| Compound | System | Functional | Remark | O 1s binding energy shift without final-state effects, relative to the O average in the defect-free film [eV] | Change in the atom's initial-state O 1s binding energy on introducing the defect [eV] |
|---|---|---|---|---|---|
| a-InGaZnO<sub>4</sub> obtained at a quenching rate of 3 K ps⁻¹ | O atom (bonded to 1 In, 1 Ga and 1 Zn; 3.39 Å from the defect) at interstitial H (charge +1; as a hydroxyl; nearest metals Ga at 2.3 Å, In at 2.5 Å, In at 2.8 Å, In at 3.1 Å and Zn at 3.2 Å) | r²SCAN | not checked against measurements; a learned potential made the glass; without the cell's charged background, about 0.2 eV higher per unit of positive charge; with the core hole its sign may differ | -0.49 | 0.07 |